First-principles data

amorphous Hf0.5Zr0.5O2 on amorphous SiO2, O atom (bonded to 1 Si at 1.61 Å and 1 Zr at 1.94 Å with an angle of 136°; 2.8 Å from the defect's centre; 0.4 Å into the amorphous SiO2 from the interface) at an O vacancy (charge 0; 0.3 Å into the amorphous Hf0.5Zr0.5O2 from the interface) in a stack by r2SCAN ΔSCF on HSE06 geometries (remark: atoms' shifts narrowly missed their lab check; one small model of the interface) -> core-level O 1s binding-energy shift (relative to the same atom without the defect) -0.15 eV
ZnTe (F-43m), interstitial H, net spin 0 μB at charge +1 and 1 μB at charge 0 by DD-r2SCAN + one-dimensional multiphonon theory with HSE06 coupling (remark: one charge is never the lowest (negative U); from an extrapolated curve; such values missed their lab check badly, and real capture can be far faster) -> direct multiphonon capture cross-section at 300 K (electron capture at charge +1) 9.8e-14 cm²